When an ordered monolayer of the phosphonic acid C10H6F17O3P (R-PO(OH)2 → RPO3H* + H*, R = 1H,1H,2H,2H-perfluorodecyl, H* on a surface anion) on bare AlN(10-10) surface (grafting density 2.16 molecules/nm², 1 per simulation cell) is calculated with rev-vdW-DF2 (remark: this kind of calculation missed its lab check; such tilts were far too large; protons moved, so the layer isn't quite the equation's product), the chain tilt angle from the surface normal is 60 degrees.
We ran rev-vdW-DF2 on an ordered monolayer of the thiol C7H8S (R-SH → RS* + H*, R = benzyl, H* on a surface anion) on bare α-Al2O3(0001) (2.56 molecules per nm², 1 per cell) (remark: this kind of calculation missed its lab check; such tilts were far too large) and found that its chain tilt angle from the surface normal is 98 degrees.
When an ordered monolayer of the thiol C11H22S (R-SH → RS* + ½ H2, R = undec-10-enyl) on pristine Ni(111) (grafting density 4.81 molecules/nm², 1 per simulation cell) is calculated with rev-vdW-DF2 (remark: this kind of calculation missed its lab check; such tilts were far too large), the chain tilt angle from the surface normal is 36 degrees.
We ran rev-vdW-DF2 on an ordered monolayer of the alcohol C12H26O (R-OH → RO* + ½ H2, R = dodecyl) on bare Rh(111) (4.02 molecules per nm², 1 per cell) (remark: this kind of calculation missed its lab check; such tilts were far too large) and found that its chain tilt angle from the surface normal is 47 degrees.
We ran rev-vdW-DF2 on an ordered monolayer of the sulfonic acid C8H18O3S (R-SO3H → RSO3* + ½ H2, R = octyl) on pristine Al(111) (grafting density 3.63 molecules/nm², 1 per simulation cell) (remark: this kind of calculation missed its lab check; such tilts were far too large) and found that its chain tilt angle from the surface normal is 44 degrees.
When an ordered monolayer of the silanetriol C7H10O3Si (O-H* + R-Si(OH)3 → O-Si(OH)2R* + H2O, R = benzyl) on β-Si3N4(0001) with OH at 6.0 × 10¹⁴ cm⁻² and NH at 6.0 × 10¹⁴ cm⁻² (grafting density 2 molecules/nm², 1 per simulation cell) is calculated with rev-vdW-DF2 (remark: this kind of calculation missed its lab check; such tilts were far too large; the silanes aren't cross-linked), the chain tilt angle from the surface normal is 74 degrees.